{"formula": "BaIrP(001) slab", "sg": "Cmce, No. 64", "case": "film 15.4 angstroms in thickness", "xc": "BEEF-vdW", "work function Φ [eV]": 4.09}